First-principles data

In7GaPAs7 (space group P1), neutral Ga-on-As antisite (site 4 of 7), 32-atom cell, from the pure elements by HSE06 (remark: doubtful: it includes the strain energy of another functional's geometry) → E_form 2.32 eV
monoclinic SnW3S4Se4 (space group Pm), neutral Se vacancy defect (VSe) (site 1 of 4), 24-atom cell, from the pure elements by OFR2 (remark: doubtful: it includes the strain energy of another functional's geometry) → E_form 0.80 eV
Ga8N7P (space group Cm), neutral Ga vacancy (site 3 of 6), 32-atom cell, from the pure elements by MS1 (remark: doubtful: it includes the strain energy of another functional's geometry) → E_form 3.45 eV
RuPt14Pd (space group P4/mmm), neutral Pt vacancy (site 2 of 5), 32-atom cell, from the pure elements by r2SCAN+SOC (remark: doubtful: it includes the strain energy of another functional's geometry) → E_form 1.02 eV
Hf2V3Fe (space group R-3m), neutral Hf vacancy, 24-atom cell, from the pure elements by PBEsol → E_form 5.04 eV
monoclinic tantalum tungsten molybdenum selenide (TaW2MoSe8) (space group Cm), neutral Se antisite on the W site (SeW) (site 2 of 2), 24-atom cell, from the pure elements by r2SCAN+D3(BJ)-ATM → E_form 3.85 eV
monoclinic Sc6Te3SeS2 (space group C2/m), neutral Sc antisite on the Te site (ScTe) (site 2 of 2), 36-atom cell, from the pure elements by HSE06 (remark: doubtful: it includes the strain energy of another functional's geometry) → E_form 5.06 eV
triclinic Al2ZnSe3Te (space group P1), neutral Zn antisite on the Se site (ZnSe) (site 3 of 3), 35-atom cell, from the pure elements by HSE06 → E_form 3.79 eV
Si5C3 (space group I-42m), neutral Si interstitial, 32-atom cell, C-rich by WC (remark: doubtful: it includes the strain energy of another functional's geometry) → E_form 4.78 eV
rhombohedral Ga3InSe3S (space group R3m), neutral Ga antisite on the Se site (GaSe) (site 1 of 3), 32-atom cell, from the pure elements by mBEEF (remark: doubtful: it includes the strain energy of another functional's geometry) → E_form 3.07 eV
orthorhombic cesium palladium gold oxide (Cs2PdAuO4) (space group Amm2), neutral Pd self-interstitial (Pd_i), 32-atom cell, from the pure elements by PBEsol → E_form 0.70 eV
1T-PtSe2 (space group P-3m1), neutral Pt self-interstitial (Pt_i), 27-atom cell, Se-rich by optB86b-vdW (remark: doubtful: it includes the strain energy of another functional's geometry) → E_form 2.90 eV
monoclinic Zn6SeTe5 (space group Pm), neutral Zn antisite on the Te site (ZnTe) (site 2 of 5), 24-atom cell, from the pure elements by optPBE-vdW (remark: doubtful: it includes the strain energy of another functional's geometry) → E_form 2.67 eV
Sm3AlC (space group Pm-3m), neutral Al vacancy, 40-atom cell, from the pure elements by r²SCAN → E_form 1.05 eV
orthorhombic SnSiGe2 (space group C222), neutral Sn antisite on the Ge site (SnGe) (site 1 of 2), 24-atom cell, from the pure elements by LDA → E_form 0.28 eV
tetragonal Sc-Ti-Pt compound Sc2TiPt9 (space group P4/mmm), neutral Sc vacancy defect (VSc), 24-atom cell, from the pure elements by LDA (remark: doubtful: it includes the strain energy of another functional's geometry) → E_form 6.36 eV
triclinic zirconium rhenium selenide (ZrReSe4) (space group P-1), neutral Re vacancy defect (VRe), 36-atom cell, from the pure elements by optB88-vdW (remark: doubtful: it includes the strain energy of another functional's geometry) → E_form 2.46 eV
tetragonal Zr-Au-Ag compound Zr2AuAg (space group P4mm), neutral Zr antisite on the Au site (ZrAu), 32-atom cell, from the pure elements by PBEsol → E_form 2.13 eV
tetragonal titanium cobalt boride (Ti3Co5B2) (space group P4/mbm), neutral interstitial C atom (C_i), 40-atom cell, from the pure elements by LDA (remark: doubtful: it includes the strain energy of another functional's geometry) → E_form 0.60 eV
WMo3Fe8 (space group P3m1), neutral Fe vacancy (site 1 of 4), 36-atom cell, from the pure elements by r2SCAN+rVV10 (remark: doubtful: it includes the strain energy of another functional's geometry) → E_form 1.85 eV
orthorhombic zirconium palladium silicide (ZrPdSi) (space group Pnma), neutral Zr vacancy defect (VZr), 24-atom cell, from the pure elements by r2SCAN+SOC → E_form 4.33 eV
YScAsSe (space group R3m), neutral Se vacancy, 52-atom cell, from the pure elements by r²SCAN → E_form 4.80 eV
hexagonal iridium boride (IrB3) (space group P-6m2), neutral Ir vacancy defect (VIr), 72-atom cell, Ir-rich by vdW-DF-cx (remark: doubtful: it includes the strain energy of another functional's geometry) → E_form 0.26 eV
indium selenide (InSe2), neutral Se antisite on the In site (SeIn) in a sheet, 24-atom cell, In-rich by MS0 (remark: doubtful: it includes the strain energy of another functional's geometry) → E_form 3.08 eV